{"compound": "AgGaAl2", "space_group": "P4/mmm", "method": "r2SCAN", "worst-axis ρ_0λ [×10⁻¹⁶ Ω m²]": 10.2}
{"compound": "HoMg2", "space_group": "P63/mmc", "method": "r2SCAN", "worst-axis ρ_0λ [×10⁻¹⁶ Ω m²]": 18.1}
{"compound": "Ca₂IrInC", "space_group": "P4/mmm", "method": "r2SCAN", "worst-axis ρ_0λ [×10⁻¹⁶ Ω m²]": 24.6}
{"compound": "SrCu₂AlS₄", "space_group": "I-42m", "method": "r2SCAN", "worst-axis ρ_0λ [×10⁻¹⁶ Ω m²]": 344}
{"compound": "SrZn₂Sn₂", "space_group": "P4/nmm", "method": "r2SCAN", "worst-axis ρ_0λ [×10⁻¹⁶ Ω m²]": 139}
{"compound": "Pt₅GaSn", "space_group": "P4/mmm", "method": "r2SCAN", "worst-axis ρ_0λ [×10⁻¹⁶ Ω m²]": 22.6}
{"compound": "Ca4PtAu3", "space_group": "Pmm2", "method": "r2SCAN", "worst-axis ρ_0λ [×10⁻¹⁶ Ω m²]": 27.8}
{"compound": "V₄Ni₅", "space_group": "I4/mmm", "method": "r2SCAN", "worst-axis ρ_0λ [×10⁻¹⁶ Ω m²]": 16.1}
{"compound": "SrTa₂Ir₂", "space_group": "I4/mmm", "method": "r2SCAN", "worst-axis ρ_0λ [×10⁻¹⁶ Ω m²]": 25.0}
{"compound": "LaMn₆Al₆", "space_group": "Imm2", "method": "r2SCAN", "worst-axis ρ_0λ [×10⁻¹⁶ Ω m²]": 41.9}
{"compound": "Pt6Cu5", "space_group": "P-1", "method": "r2SCAN", "worst-axis ρ_0λ [×10⁻¹⁶ Ω m²]": 14.7}
{"compound": "IrPd₃Pt₁₂", "space_group": "P4/mmm", "method": "r2SCAN", "worst-axis ρ_0λ [×10⁻¹⁶ Ω m²]": 8.77}
{"compound": "ScTi₂Te₄", "space_group": "C2/m", "method": "r²SCAN+rVV10", "worst-axis ρ_0λ [×10⁻¹⁶ Ω m²]": 447}
{"compound": "ordered LaTe₀.₂₅S₀.₇₅", "space_group": "P6₃/mmc", "method": "r²SCAN+rVV10", "worst-axis ρ_0λ [×10⁻¹⁶ Ω m²]": 190}
{"compound": "Sr₂RhZn₃Ge₄", "space_group": "P-4m2", "method": "r2SCAN", "worst-axis ρ_0λ [×10⁻¹⁶ Ω m²]": 30.9}
{"compound": "CrRh₅Al₄", "space_group": "P4/mmm", "method": "r2SCAN", "worst-axis ρ_0λ [×10⁻¹⁶ Ω m²]": 42.3}
{"compound": "Rh4Ga3Si", "space_group": "I4/mmm", "method": "r2SCAN", "worst-axis ρ_0λ [×10⁻¹⁶ Ω m²]": 16.2}
{"compound": "GdNi₄As₂", "space_group": "P4₂/mnm", "method": "r2SCAN", "worst-axis ρ_0λ [×10⁻¹⁶ Ω m²]": 21.5}
{"compound": "Bi₃P", "space_group": "R3m", "method": "r²SCAN+rVV10", "worst-axis ρ_0λ [×10⁻¹⁶ Ω m²]": 125}
{"compound": "NiRh₂PtAl₄", "space_group": "R-3m", "method": "r2SCAN", "worst-axis ρ_0λ [×10⁻¹⁶ Ω m²]": 13.3}
{"compound": "W₂Co", "space_group": "I4/mcm", "method": "r2SCAN", "worst-axis ρ_0λ [×10⁻¹⁶ Ω m²]": 16.1}
{"compound": "ScNb2C2", "space_group": "C2/c", "method": "r2SCAN", "worst-axis ρ_0λ [×10⁻¹⁶ Ω m²]": 34.9}
{"compound": "Y₂ScZn₃", "space_group": "P4/mmm", "method": "r2SCAN", "worst-axis ρ_0λ [×10⁻¹⁶ Ω m²]": 16.0}
{"compound": "Au₆AlGe", "space_group": "I4/mmm", "method": "r2SCAN", "worst-axis ρ_0λ [×10⁻¹⁶ Ω m²]": 14.3}